First-principles data

| formula | symmetry | method | cell parameter a [angstrom] | cell length b [angstrom] | unit-cell parameter c [angstrom] | theoretical density [g/cm^3] | nearest-neighbor distance averaged over all atoms [angstrom] | shortest interatomic distance [angstrom] |
|---|---|---|---|---|---|---|---|---|
| orthorhombic GaNi2As | Pmc2_1 | GGA-PBE | 3.568 | 5.793 | 5.357 | 7.860 | 2.362 | 2.327 |